First-principles data

We ran Boltzmann equation in r²SCAN, with Sr's mass set to 300 on SrZn2As2 (P-3m1) (temperature: 300, mass of: Sr, mass: 300.0) and found that its mean lattice thermal conductivity at 300 K by the Boltzmann equation in r2SCAN, with one element's mass changed is 3.67 W/(m K), its lattice thermal conductivity in its best direction at 300 K by the Boltzmann equation in r2SCAN, with one element's mass changed is 3.99 W/(m K), its lattice thermal conductivity in its worst direction at 300 K by the Boltzmann equation in r2SCAN, with one element's mass changed is 3.04 W/(m K), its ratio of the best direction's lattice thermal conductivity to the worst's at 300 K by the Boltzmann equation in r2SCAN, with one element's mass changed is 1.31, its mean lattice thermal conductivity with one isotope of each element at 300 K by the Boltzmann equation in r2SCAN, with one element's mass changed is 3.70 W/(m K) and its mean width of the phonons, as a share of their frequency, at 300 K by the Boltzmann equation in r2SCAN, with one element's mass changed is 2.05 %.
When hexagonal La2O3 (P-3m1) is calculated with r²SCAN+rVV10, the bulk modulus is 125 GPa. Experiment gives it a bulk modulus of 113 GPa (A-type hexagonal).